Simulation summary

formula; symmetry; method; avg. NN distance at the Ba site (8 neighbors) [angstrom]
BaRuO3; P21/m; hybrid DFT (HSE06); 2.717